{"compound": "trigonal In6P3SbAs2", "space_group": "P31m", "method": "GGA-PBEsol", "remark": "doubtful: the k-mesh, or the interpolation on it, may be too coarse", "elastic Debye temperature [K]": 234.6}